First-principles data

transition-state theory on optB88-vdW//r2SCAN+rVV10 predicts that the reaction O-[C3H9Si]* + Hf(NO3)4 → O-Hf(NO3)3* + [C3H9Si]NO3 at a full inhibitor layer of (dimethylamino)trimethylsilane (bound by SiMe3(NMe2) + H* → SiC3H9* + C2H7N; 2.5 per nm²) on a-HfO2 with a surface OH coverage of 6.7 per nm² (10 Pa gas pressure, 1.19 nm² cell) (remark: not checked against measurements; one patch of a glass that a learned potential made; with estimated vibrations) has a log10 of the surface reaction rate constant relative to the adsorbed state, k in s⁻¹, T = 250 °C of -7.5.
transition-state theory on optB88-vdW//r2SCAN+rVV10 predicts that the reaction Hf(NMe2)4 → Hf(NMe2)3* + NMe2* (Hf(NMe2)4 = tetrakis(dimethylamido)hafnium) at a full inhibitor layer of aniline (bound by aniline → C6H6N* + ½ H2; 3.7 per nm²), less one molecule per cell, on Cu (110), bare (10 Pa gas pressure, 1.08 nm² cell) (remark: not checked against measurements; with estimated vibrations) has a log10 of the surface reaction rate constant relative to the adsorbed state, k in s⁻¹, T = 250 °C of 3.9.
transition-state theory on rev-vdW-DF2//r2SCAN+rVV10 predicts that the reaction O-[C3H9Si]* + Y(MeCp)3 → O-Y(MeCp)2* + [C3H9Si]MeCp (Y(MeCp)3 = tris(methylcyclopentadienyl)yttrium) at a full inhibitor layer of (dimethylamino)trimethylsilane (bound by SiMe3(NMe2) + H* → SiC3H9* + C2H7N; 2.8 per nm²), less one molecule per cell, on a-SiO2 with a surface OH coverage of 4.1 per nm² (10 Pa gas pressure, 1.45 nm² cell) (remark: not checked against measurements; a higher saddle may lie on the way; from a constrained structure, not a true saddle; one patch of a glass that a learned potential made; the slab has a lower form; with estimated vibrations) has a log10 of the surface reaction rate constant relative to the adsorbed state, k in s⁻¹, T = 250 °C of -20.9.